First-principles data

Task: estimate the MACE-MPA-0 (machine-learned potential) result for ordered Sn0.5Ge0.25Si0.25 in No. 160.
Answer: elastic constant C44 20.95 GPa, Poisson's ratio (Hill average) 0.332, Vickers hardness (empirical estimate) 3.542 GPa, longitudinal speed of sound in a polycrystal 4.300 km/s, transverse speed of sound in a polycrystal 2.156 km/s and elastic Debye temperature 237.6 K

Q: What does r2SCAN+D3(BJ)-ATM give for WZ AlAs?
A: The elastic constant C44 is 35.73 GPa.

Task: estimate the DFT-PBEsol result for Al1 As1 In1 P1 in No. 156.
Answer: elastic constant C44 27.48 GPa, Poisson's ratio (Hill average) 0.290, longitudinal speed of sound in a polycrystal 5.150 km/s, transverse speed of sound in a polycrystal 2.803 km/s and elastic Debye temperature 322.7 K

Task: estimate the SevenNet-l3i5 (machine-learned potential) result for ThAsTe in P4/nmm.
Answer: elastic constant C44 26.99 GPa, Poisson's ratio (Hill average) 0.343, longitudinal speed of sound in a polycrystal 3.364 km/s, transverse speed of sound in a polycrystal 1.645 km/s and elastic Debye temperature 182.0 K

Task: estimate the rigid-ion Morse (force field) result for anatase-type SnO2.
Answer: elastic constant C44 42.25 GPa, Poisson's ratio (Hill average) 0.324, longitudinal speed of sound in a polycrystal 6.390 km/s, transverse speed of sound in a polycrystal 3.261 km/s and elastic Debye temperature 460.0 K
Experimentally, SnO2 (cassiterite, P42/mnm) has a longitudinal speed of sound of 6.95 km/s. Experimentally, SnO2 (rutile, P42/mnm) has a Poisson's ratio of 0.294 (298 K, Hill average from single-crystal constants, ultrasonic pulse), a transverse speed of sound of 3.84 km/s and a Debye temperature of 563 K.

Task: estimate the DFT-PBEsol result for In3AlO6 in R3.
Answer: elastic constant C44 71.52 GPa, highest zone-centre vibration of the computed cell 627.0 cm⁻¹, Poisson's ratio (Hill average) 0.311, longitudinal speed of sound in a polycrystal 6.458 km/s, transverse speed of sound in a polycrystal 3.380 km/s and elastic Debye temperature 498.1 K

Task: estimate the CHGNet 0.3.0 (machine-learned potential) result for Mo1 O3 in No. 129.
Answer: elastic constant C44 24.62 GPa, highest zone-centre vibration of the computed cell 902.6 cm⁻¹, Poisson's ratio (Hill average) 0.283, longitudinal speed of sound in a polycrystal 6.330 km/s, transverse speed of sound in a polycrystal 3.480 km/s and elastic Debye temperature 468.5 K
As measured, Mo1 O3 (Pnma) has a Debye temperature of 340 K (calorimetric, specific heat).

Task: estimate the MACE-MPA-0 (machine-learned potential) result for O4 Ru1 Ti1 in No. 113.
Answer: elastic constant C44 76.70 GPa and Poisson's ratio (Hill average) 0.356

Q: What does DFT-PBEsol give for ordered Sc0.8Al0.2N in No. 139?
A: The elastic constant C44 is 175.6 GPa, the Poisson's ratio (Hill average) is 0.194, the longitudinal speed of sound in a polycrystal is 10.08 km/s, the transverse speed of sound in a polycrystal is 6.212 km/s and the elastic Debye temperature is 925.6 K.

Q: What does PET-OMat-S+D3(BJ) (machine-learned potential) give for Bi1 Sb1 Se1 Te2 in No. 160?
A: The elastic constant C44 is 24.65 GPa.

Q: What does SevenNet-0 (machine-learned potential) give for SnSi2Ge3 in I-4m2?
A: The elastic constant C44 is 18.44 GPa, the Poisson's ratio (Hill average) is 0.352, the Vickers hardness (empirical estimate) is 2.857 GPa, the longitudinal speed of sound in a polycrystal is 4.282 km/s, the transverse speed of sound in a polycrystal is 2.048 km/s and the elastic Debye temperature is 237.4 K.

Task: estimate the PET-OMAD-S (machine-learned potential) result for Cl1 H1 K2 in No. 166.
Answer: elastic constant C44 12.08 GPa, Poisson's ratio (Hill average) 0.241, longitudinal speed of sound in a polycrystal 3.980 km/s, transverse speed of sound in a polycrystal 2.326 km/s and elastic Debye temperature 257.4 K